Simulation summary

- C–C bond cleavage in C2* to give 2 C* on Ru(0001): r²SCAN+rVV10//rev-vdW-DF2 (remark: the same calculation in rev-vdW-DF2 missed its lab check) activation barrier relative to the adsorbed reactant 1.17 eV
- decomposition of adsorbed Ti(NH2)F3 to adsorbed TiF3 and adsorbed NH2 on N/Ti-terminated TiN(100): rev-vdW-DF2 (remark: this method missed its lab check) activation barrier relative to the adsorbed reactant 1.91 eV
- C2H6(ads) → C2H5(ads) + H(ads) on the Ni(111) surface: RPBE//rev-vdW-DF2 (remark: the reactant is unbound in this method, so this means little) activation barrier relative to the adsorbed reactant 1.07 eV
- elementary step cyclo[CCCH2CHCHCHCH2CH]* → cyclo[CCCH2CHCHCCH2CH]* + H* on the Rh(211) surface: rev-vdW-DF2 (remark: this method missed its lab check) activation barrier relative to the adsorbed reactant 0.96 eV
- the reaction OH* → H* + O* on Si-terminated NiSi2(111): optB88-vdW//rev-vdW-DF2 (remark: the same calculation in rev-vdW-DF2 missed its lab check) activation barrier relative to the adsorbed reactant 1.50 eV
- elementary step cyclo[CH2CH2CH2CH2CH2CH2CHCH]* → cyclo[CH2CH2CH2CHCH2CH2CHCH]* + H* on the Ir(111) surface: RPBE//rev-vdW-DF2 activation barrier relative to the adsorbed reactant 1.59 eV, transition-state level on the energy profile, with the gas-phase reactant as zero 1.32 eV
- reaction MoH2Cp2* → MoHCp2* + H* on Mo(110) precovered with 4.6 H per nm², slab cell with a surface area of 1.75 nm²: optB88-vdW//rev-vdW-DF2 (remark: the same calculation in rev-vdW-DF2 missed its lab check on clean surfaces' barriers) activation barrier relative to the adsorbed reactant 0.32 eV, transition-state level on the energy profile, with the gas-phase reactant as zero -3.98 eV
- surface reaction CH3CH_ads → CH3_ads + CH_ads on NbSi2(10-12), Si termination: r²SCAN+rVV10//rev-vdW-DF2 (remark: the same calculation in rev-vdW-DF2 missed its lab check) activation barrier relative to the adsorbed reactant 1.96 eV
- the reaction BH2Cl* → BH2* + Cl* on Co(0001): RPBE//rev-vdW-DF2 activation barrier relative to the adsorbed reactant 0.27 eV, transition-state level on the energy profile, with the gas-phase reactant as zero -0.85 eV
- dissociation of adsorbed Al(CH3)2ClI into adsorbed Al(CH3)2I and an adsorbed Cl atom on Al-terminated γ-TiAl(110): optB88-vdW//rev-vdW-DF2 (remark: the same calculation in rev-vdW-DF2 missed its lab check; a lower path, on which other bonds change too, may exist; a reactant or product has no intact minimum; further bonds break past the saddle) activation barrier relative to the adsorbed reactant 0.85 eV
- surface decomposition of N(CH3)2* to CH3NCH2* + H* on the Al termination of Al3Ta(110): optB88-vdW//rev-vdW-DF2 (remark: the same calculation in rev-vdW-DF2 missed its lab check) activation barrier relative to the adsorbed reactant 1.36 eV
- the reaction SiBrCl* → SiBr* + Cl* on Si-terminated hexagonal MoSi2(10-11): optB88-vdW//rev-vdW-DF2 (remark: the same calculation in rev-vdW-DF2 missed its lab check) activation barrier relative to the adsorbed reactant 0.35 eV
- reaction Cu(acac)2* → Cu(acac)* + acac* on Al-terminated θ-CuAl2(001) precovered with 1.6 acac per nm², 1.83 nm² cell, acac: acetylacetonate: RPBE//rev-vdW-DF2 (remark: the surface itself rearranges; the layer rearranges into a higher form than its reference, and a lower one may exist; it may split as it lands; the barrier may be far too high, as the path may not begin at the reactant's lowest pose; the saddle has no imaginary mode on a rigid slab) activation barrier relative to the adsorbed reactant 0.84 eV
- scission of a ring bond in cyclo[C(O)CCCHCHCHCHCH]*, yielding CCCHCHCHCHCHCO*, on Cu(111): rev-vdW-DF2 (remark: this method missed its lab check; a lower path, on which other bonds change too, may exist) activation barrier relative to the adsorbed reactant 1.56 eV
- loss of one I atom from adsorbed SiICH2CHCH2 to the Ni/Si-terminated NiSi(111) surface, leaving SiCH2CHCH2* and I*: r²SCAN+rVV10//rev-vdW-DF2 (remark: the same calculation in rev-vdW-DF2 missed its lab check; the surface itself rearranges; the saddle has no imaginary mode on a rigid slab) activation barrier relative to the adsorbed reactant 0.03 eV
- reaction Mo(CH3C(CH2)(CH3)N)((CH3)3CN)* → Mo((CH3)3CN)* + CH3C(CH2)(CH3)N* on Mo/N-terminated β-Mo2N(001): rev-vdW-DF2 (remark: this method missed its lab check; the program warned about an electronic state) activation barrier relative to the adsorbed reactant 1.52 eV
- loss of one Cl atom from adsorbed AlCl3 to the Al/Rh-terminated RhAl(110) surface, leaving AlCl2* and Cl*: RPBE//rev-vdW-DF2 (remark: it probably has a faster way to split) activation barrier relative to the adsorbed reactant 0.06 eV, transition-state level on the energy profile, with the gas-phase reactant as zero -0.89 eV
- the reaction CHC* → C2* + H* on N-terminated ε-TaN(10-11): optB88-vdW//rev-vdW-DF2 (remark: the same calculation in rev-vdW-DF2 missed its lab check) activation barrier relative to the adsorbed reactant 0.91 eV
- the reaction cyclo[CH(SiCl3)CHCHCHCH]* → (Cp)* + SiCl3* on Si-terminated C54-TiSi2(111): r²SCAN+rVV10//rev-vdW-DF2 (remark: the same calculation in rev-vdW-DF2 missed its lab check; a lower path, on which other bonds change too, may exist) activation barrier relative to the adsorbed reactant 1.25 eV, transition-state level on the energy profile, with the gas-phase reactant as zero 0.46 eV